According to r2SCAN+rVV10, the etch step *Ga + *OH + HF(g) → *Ga-F + H2O(g) (HF turning OH into H2O) on GaN(0001) with every outermost Ga singly capped (OH:H<sub>2</sub>O = 3:1) (1.05 nm² slab cell) (remark: the polar slab has an unscreened field; the surface is metastable, as it has a lower form) has a zero-point energy correction to the pre-reaction adsorption energy of 0.07 eV and a ZPE correction to the reaction energy (separated reactants → separated products) of 0.00 eV. According to r2SCAN meta-GGA, nitrogen substituting for oxygen in amorphous indium gallium zinc oxide (In:Ga:Zn = 2:2:1) (O site, first coordination shell in the undefected structure: 2 Ga (1.85, 1.86 Å) + 1 In (2.25 Å)) (remark: a learned potential made the glass; not checked against measurements, and a related check on crystals missed; the RPA puts such levels lower in energy; one site in one model) has an E<sub>CBM</sub> - E(+/-) of 0.68 eV. At the transition-state theory on r2SCAN on r2SCAN+rVV10 geometries level, one Cl2 molecule in organosilicate glass (SiCOH) with CH3/Si = 2/3 (Si<sub>27</sub>C<sub>18</sub>O<sub>45</sub>H<sub>54</sub> model) (remark: not checked against measurements; the glass is a bond-switching model; may hold only below about 10^5 Pa; for the intact gas, which may also react with the glass; uncertain by an order of magnitude or more; a real film may be far more permeable; in some cells a lower path may be missing, or the top is approximate, as no saddle converged, or what the saddle joins is unconfirmed) shows a log10 P (P in mol m⁻¹ s⁻¹ Pa⁻¹, dilute gas, 25 °C, median of 5 cells) of -28.4. According to HSE06 hybrid DFT, an O vacancy near the interface of monoclinic ZrO2(001) on amorphous SiO2 (4.9 Å into the amorphous SiO2 from interface 1, at a site bonded to 2 Si) (remark: one site in one model; this method missed its lab check) has a disproportionation energy U_eff for 2 D^q → D^(q+1) + D^(q−1), q = +1 of -0.76 eV. At the rev-vdW-DF2 level, Cl loss from adsorbed MoONCl to give MoON* and Cl* on β-Mo<sub>2</sub>N(001) with Mo/N termination (remark: this method missed its lab check) shows an activation energy from the adsorbed reactant of 0.54 eV. According to rev-vdW-DF2, C in place of one Si atom in the top plane of the Si-terminated MnP-type RhSi(011) surface (indexed with b < a < c) (remark: this method missed its lab check on pure metals) has a ΔE for host + CH<sub>4</sub>(g) → host with C in place of one Si + 2 H<sub>2</sub>(g) + Si(s) of 4.05 eV and a seg. energy (ref. like site at depth 4.2 Å, negative favors this site) of -0.84 eV. At the rev-vdW-DF2 level, Si<sub>2</sub>H<sub>6</sub> adsorbed on N(CH<sub>3</sub>)<sub>2</sub>-precovered Mo(110) with 4.5 N(CH<sub>3</sub>)<sub>2</sub> per nm² (slab cell with a surface area of 1.12 nm²) (remark: it may split as it lands) shows a q<sub>Bader</sub>(ads) of 0.00 e, a ΔΦ<sub>ads</sub> of 0.04 eV and a highest harmonic vibrational frequency of the adsorbate of 2161 1/cm. According to PBEsol on r2SCAN geometries, Al on W's site (in the electrode's outer plane; nearest its centre are Al at 0.0 Å, O at 1.9 Å and W at 2.7 Å) in a stack of monoclinic HfO2(010) between W(110) electrodes with 5.6 more O per nm² (remark: atoms' shifts narrowly missed their lab check; one small model of the interface) has a W 4f ΔBE due to the defect (initial state, single atom, r = 3.0 Å from the defect centre) of 0.03 eV, a Hf 4f ΔBE due to the defect (initial state, single atom, r = 3.0 Å from the defect centre) of 0.25 eV, a defect-induced chemical shift of the tungsten 4f binding energy (initial state, one atom, lower-valued of 2 environments at 3.1 Å from the defect centre) of -0.06 eV, an initial-state ΔBE(W 4f) due to the defect (single atom, higher ΔBE of 2 site types 3.1 Å from defect center) of 0.00 eV, a W 4f ΔBE due to the defect (initial state, single atom, r = 3.2 Å from the defect centre) of 0.04 eV and an initial-state contribution to the defect-induced O 1s binding-energy shift ΔE<sub>B</sub>, averaged over 2 atoms at a distance of 3.3 Å from the defect center of 0.05 eV. According to DFT (PBEsol), w-AlN with 6.25% Zr and 2.08% compensating vacancies on the cation sublattice ((0001) film, in-plane biaxial strain +3%, a single quasi-random Al<sub>44</sub>Zr<sub>3</sub>N<sub>48</sub> configuration) (remark: the same calculation in r2SCAN+rVV10 missed its lab check) has a basal-plane high-frequency permittivity ε<sub>∞</sub>,11, 3 ∥ c of 4.92 and a high-frequency relative permittivity ε<sub>∞</sub> along c of 5.18. According to r2SCAN+rVV10, an unsupported 6-cation-layer ZrO<sub>2</sub> (100) slab cleaved from the monoclinic P21/c phase (surface loading of 1 HF for every 28 Å² of each face) (remark: not checked against measurements; sensitive to the arrangement of H; the k-mesh can miss a band edge) has an average ionization potential of the two surfaces of 8.26 eV, an E<sub>vac</sub> − E<sub>CBM</sub> averaged over both faces of 3.98 eV and a calculated bandgap (counting any surface states) of 4.29 eV. According to PBEsol ΔSCF on r2SCAN+rVV10 geometries, a surface Ga atom (bonded to 3 O, and to Cl of the adsorbate; 1.1 Å below the adsorbate-free surface's top heavy atom) beside reacted SiH2Cl2 (split into ClH2Si (on O) and Cl (on Ga)) on amorphous InGaZnO<sub>4</sub> surface with OH at an areal density of 6.9 nm⁻² (0.86 nm⁻² coverage) (remark: its lab check passed, but had no case like this; one small patch, and a learned potential made the glass; the surface is metastable, as it has a lower form; its calibration, in a metal, may not carry over; other products may be lower) has a binding energy E<sub>b</sub> of the gallium 2p3/2 level with respect to the vacuum level of the surface without adsorbates (calibrated to one measured line) of 1122.18 eV. According to r2SCAN+rVV10, wurtzite GaN with In on 33.3% of the cation sites (stress-free, one quasi-random Ga32In16N48 cell) has a volume per cation site of 25.15 Å3, a c/a ratio of 1.623 and a mean internal coordinate u of 0.3776. At the optB88-vdW//PBE0-D3(BJ) level, the gas-phase reaction BHI2 → BI + HI (remark: not checked against measurements) shows an enthalpy change for the reaction at 298 K of 335.3 kJ mol⁻¹. According to ωB97M-V//ωB97X-D3(BJ), the gas-phase DEA reaction RuH<sub>2</sub>F + e⁻ → RuH<sub>2</sub> + F⁻ (remark: not checked against measurements; a species has a lower, rearranged form) has a thermochemical threshold at 0 K of 0.86 eV. At the PBEsol + dilute-defect thermodynamics level, Ca on Al's site in Al4Ca (I4/mmm) (the 4d Al site) (remark: not checked against measurements) shows an effective defect formation energy in the stoichiometric compound at low temperature of 3.00 eV. According to ωB97M-V//r2SCAN+rVV10, Hf(OiPr)4 adsorbed on amorphous SiO2 with 4.1 OH per nm² (coverage 0.34 per nm², reacted: split into HfC9H21O3 (on O) and C3H7O (on Si), 1 Hf-O bond opened) (remark: the same calculation in r2SCAN+rVV10 missed its lab check; one small patch, and a learned potential made the glass; counts from the monomer, though the vapour can be largely dimers; the surface is metastable, as it has a lower form; other products may be lower) has a reactive chemisorption energy, gas-phase reference (negative = exothermic) of -2.06 eV.